Calculated properties

r²SCAN run on interfacial B in the Rh(111)/Ti-TiN(111) coincidence interface (Ti-terminated TiN), one solute atom per 1.00 nm², matched at 16:13 surface cells, rotated by 13.9°, TiN strained by -0.4% and -0.4% (remark: not checked against measurements; an idealized interface, with no sites tried inside the TiN; the conductor would break within itself first) finished: surface segregation energy of an interstitial solute from bulk Rh onto the TiN fracture surface (< 0 when bound) = 0.94 eV
r²SCAN run on O impurity at the Σ7 (321)[-111] symmetric tilt grain boundary of face-centered cubic Rh, one solute atom per 0.81 nm² (remark: not checked against measurements; the host has moments that may be an artifact) finished: free-surface segregation energy, ΔE_seg^FS, relative to interstitial solute in bulk Rh, for the lowest-energy site on either fracture surface (negative = segregation favored) = -3.29 eV